At the PBEsol0 level, S on the O site (next to 2 Nb and 1 V) in VNbO₄ (P2/c, #13) (1 out of 16) shows a computed widest gap near the Fermi level of 2.989 eV, a computed gap between filled and empty levels of 2.989 eV, a net spin moment of the cell of 8 μB and a largest spin moment on one atom of 1.684 μB.
At the HSE06 level, N on the O site in lanthanum yttrium oxide (P6/mmm, #191) (1 out of 18) shows a computed widest gap near the Fermi level of 2.597 eV, a computed gap between filled and empty levels of 2.597 eV, a net spin moment of the cell of 1 μB and a largest spin moment on one atom of 0.771 μB.
According to HISS, the (10-10) surface of Ag5Se (P-62m) (4.4 Å film) (remark: doubtful: it includes the strain energy of another functional's geometry) has a surface energy of 0.8 J/m2.
According to HISS, the (100) face of B₃N₂P (I4̄m2, #119) (5.5 Å thick layer) has an electron affinity of 3.8 eV.
According to PBEsol, a neutral Pt-on-Ti antisite defect (6-fold site) in Ti₆PtGe₂ (P6̄2m, #189) (supercell of 27 atoms) has a density of states within about 0.4 eV of the Fermi level of 0.928 states/eV per atom.
According to HSEsol, Pt2PdAl (Fmmm) has a density of states within about 0.4 eV of the Fermi level of 0.411 states/eV per atom.
According to MACE-MPA-0 (machine-learned potential), a neutral missing Pb atom (next to 3 Se and 3 Te) in Pb₄SSeTe₂ (R3̄m, #166) (32-atom cell, μi = μi(pure element)) has a formation energy of 1.4 eV.
At the PBEsol level, the (101) face of FeCo₃Ga₂ (P4/mmm, #123) (10.8 Å thick layer) shows a surface energy of 2.6 J/m2.
At the r2SCAN level, Ti6V2FePt3N3 (C2/m) shows a formation energy of -1.2 eV/atom.
At the HISS level, Cu on the Ru site (site 1 of 4) in Ru₇CoAl₈ (Cmmm, #65) (1 out of 14) shows a density of states within about 0.4 eV of the Fermi level of 0.306 states/eV per atom.
According to HSE06, Mg2La3Ag (P4/mmm) (remark: doubtful: it includes the strain energy of another functional's geometry) has a formation energy of -0.2 eV/atom.
At the HSE06 level, the (110) face of HfMoO₄ (I4₁/amd, #141) (5.3 Å thick layer) shows an ionization potential of 5.0 eV.
According to LDA, a (0001) film of Fe2Co3 (about 10 Å thick ({111} on the underlying cubic axes)) (remark: not the ground state) has a density of states within about 0.2 eV of the Fermi level of 1.651 states/eV per atom, a spin polarisation near the Fermi level of -13.17 % and a largest spin moment on one atom of 2.031 μB.
At the HISS level, the (100) face of Sn₂Ge₃C (Imm2, #44) (7.8 Å thick layer) shows an ionization potential of 4.8 eV.
According to SevenNet-0 (machine-learned potential), Mo5Al (C2/m) has a formation energy of -0.1 eV/atom.
According to vdW-DF, a neutral missing B atom in LaZrNi₈B₂ (P6/mmm, #191) (36-atom cell, μi = μi(pure element)) (remark: doubtful: it includes the strain energy of another functional's geometry) has a formation energy of 0.4 eV.
At the r2SCAN level, S on the N site in Ti₃InN (Cmmm, #65) (1 out of 6) shows a lattice constant a of 8.565 Å, a lattice constant b of 11.69 Å, a lattice constant c of 3.146 Å, a mean distance from the doped site to its 6 nearest neighbours of 2.295 Å and a change in volume per atom of 3.162 %.
According to r2SCAN+rVV10, the (100) face of Ru₄Ir₄Ni (I4/mmm, #139) (8.0 Å thick layer) has a surface energy of 3.7 J/m2.
At the PBEsol level, V substituting for W (site 3 of 3) in TaW6 (I4/mmm) (1 in 30) shows a density of states within about 0.4 eV of the Fermi level of 0.395 states/eV per atom.
At the LDA level, the (110) face of Zr₄RuRh (P4/mmm, #123) (9.3 Å thick layer) shows a work function of 4.1 eV.
At the r2SCAN level, Cd₂Zn₃Te₅ (R3m, #160) shows a lattice constant a of 4.437 Å and a lattice constant c of 54.82 Å.
At the r2SCAN level, a (010)-cut slab of Ca₂Pt₂Cd (~9 Å thick, outermost Pt replaced by Au) shows a computed band gap of 0.0 eV.
According to LDA, a neutral Te-on-Hg antisite defect (site 5 of 5) in CdHg₅STe₅ (Cm, #8) (supercell of 36 atoms) has a computed gap between filled and empty levels of 0.025 eV.
At the SevenNet-0 (machine-learned potential) level, Pd₂Cu₂InSn (I4mm, #107) shows a formation energy of -0.3 eV/atom.
According to HSE12s, a (101) film of Hf3Ru2Pd (about 12 Å thick ({310} on the underlying cubic axes), with Os for the outermost Ru) has a computed band gap of 0.0 eV.
At the HSE06 level, Rb₂Ag₂CdHgSe₄ (C222, #21) shows a computed band gap of 1.2 eV.
According to HSE06, Y3CuAl3Ge2 (P31m) has a density of states within about 0.4 eV of the Fermi level of 0.323 states/eV per atom.
According to r2SCAN, Ga on the Ge site (next to 3 Ge, 5 Mo and 2 Si) in Mo₃Ge₄Si₂ (C2/m, #12) (1 out of 12) has a density of states within about 0.4 eV of the Fermi level of 0.226 states/eV per atom.
At the WC level, Ba2NiZn (R3m) shows an elastic constant C44 of -0.01 GPa.
At the LDA level, AsSeCl (P6₃mc, #186) shows a formation energy of -0.5 eV/atom.
At the HSE12s level, BaSrRhO₃ (C2/m, #12) shows a density of states within about 0.4 eV of the Fermi level of 0.229 states/eV per atom.
At the PBEsol level, a neutral Ti vacancy in TiIrCo2 (P4/mmm) (32-atom cell, from the pure elements) shows a formation energy of 4.8 eV.